Simulation summary

[HSE06@PBE] monoclinic aluminum niobate [No. 12], +2.4% uniaxial strain along [100]: calculated E_gap = 5.6 eV